Within PBEsol, CuBe3AlO5 (space group R3m) is found to have a magnetic moment per atom of 0.00 Bohr magnetons per atom.

Within r²SCAN, the Zr2GeSeS4 (0001) surface (space group R3m, No. 160) is found to have a surface energy of 0.04 J/m².

Within r²SCAN, the Ga2Ni3GeSi3 (101) surface (space group Pmmn, No. 59) (no spin) is found to have a work function of 4.79 eV.

KTeO3F (space group P2_1/c, No. 14) was studied in r2SCAN+rVV10, where its self-trapping energy E_ST of a hole equals 1.23 eV and its self-trapped hole level depth equals 2.68 eV.

Sr4SiP4 (space group P-43n) was studied in r2SCAN+rVV10, where its formation energy equals -1.23 eV atom⁻¹.

Within HSE06, Al16AsP15 (space group P2/m) is found to have a calculated band gap of 1.84 eV.

Zn2Ti3Ta2O13 (space group P-1) was studied in r²SCAN, where its formation energy equals -2.88 eV atom⁻¹.

W5Na4S20 (space group P1, No. 1) was studied in the study of doping limits (r2SCAN+rVV10, against HSE06's band edges), where its E_CBM − E_pin for n-type doping equals 0.27 eV.